PBE run on Ta4WC5 [I4/m], (100) surface, 14.1 Å film finished: mean distance to the nearest neighbour = 2.130 Å, distance between the film's outermost nuclei = 13.51 Å, shortest distance between two atoms = 2.031 Å
PBEsol run on CuCl, (110) thin film, roughly 9 Å in thickness, outermost Cl sites occupied by Br finished: mean distance to the nearest neighbour = 2.277 Å, height between the outermost atoms = 8.267 Å, distance from a replaced site to the nearest atom of the rest of the film = 2.339 Å
PBE run on ordered Sn0.5Si2.5C [Cm, No. 8], (0 1 0) face, 3.6 Å thick layer finished: mean distance to the nearest neighbour = 1.951 Å, distance between the film's outermost nuclei = 3.210 Å, shortest distance between two atoms = 1.767 Å
PBE run on ordered Mg0.5Zn0.5O [P3m1, No. 156], (11-20) face, 6.6 Å thick layer finished: mean distance to the nearest neighbour = 1.925 Å, distance between the film's outermost nuclei = 4.983 Å, shortest distance between two atoms = 1.885 Å
PBE run on ordered Mg0.5Zn0.5Se [P63mc, No. 186], (10-10) face, 7.2 Å thick layer finished: mean distance to the nearest neighbour = 2.455 Å, distance between the film's outermost nuclei = 6.977 Å, shortest distance between two atoms = 2.347 Å
PBEsol run on HfO2 [P21212, No. 18], (0 1 0) face, 10.3 Å thick layer finished: mean distance to the nearest neighbour = 2.007 Å, distance between the film's outermost nuclei = 9.848 Å, shortest distance between two atoms = 1.919 Å
PBE run on InGaNAs [P3m1, No. 156], (11-20) face, 7.4 Å thick layer finished: mean distance to the nearest neighbour = 2.171 Å, distance between the film's outermost nuclei = 6.944 Å, shortest distance between two atoms = 1.924 Å
PBEsol run on InGaAlN3 [Cm, No. 8], (0 1 0) face, 4.9 Å thick layer finished: mean distance to the nearest neighbour = 1.881 Å, distance between the film's outermost nuclei = 3.424 Å, shortest distance between two atoms = 1.794 Å
PBEsol run on FeB-type TiSi, (0 0 1) face, 9.9 Å thick layer finished: mean distance to the nearest neighbour = 2.452 Å, distance between the film's outermost nuclei = 9.139 Å, shortest distance between two atoms = 2.371 Å
PBEsol run on ordered Hf0.5Zr0.5N [P4/mmm, No. 123], (1 1 0) face, 6.8 Å thick layer finished: mean distance to the nearest neighbour = 2.199 Å, distance between the film's outermost nuclei = 4.719 Å, shortest distance between two atoms = 2.119 Å
PBE run on AuCuSn2 [P-6m2, No. 187], (11-20) face, 8.6 Å thick layer finished: mean distance to the nearest neighbour = 2.664 Å, distance between the film's outermost nuclei = 6.648 Å, shortest distance between two atoms = 2.476 Å
PBE+D3(BJ) run on HfVS4 [C2/m], sheet, 1 layer finished: mean distance to the nearest neighbour = 2.419 Å, height between the outermost atoms = 2.979 Å, lattice constant a = 3.420 Å, lattice constant b = 5.938 Å
PBEsol run on Al4PAs2Sb [R3m, No. 160], (11-20) face, 6.1 Å thick layer finished: mean distance to the nearest neighbour = 2.438 Å, distance between the film's outermost nuclei = 4.985 Å, shortest distance between two atoms = 2.323 Å
PBE run on D022-TiGa3, (1 0 0) face, 9.5 Å thick layer finished: mean distance to the nearest neighbour = 2.705 Å, distance between the film's outermost nuclei = 7.855 Å, shortest distance between two atoms = 2.653 Å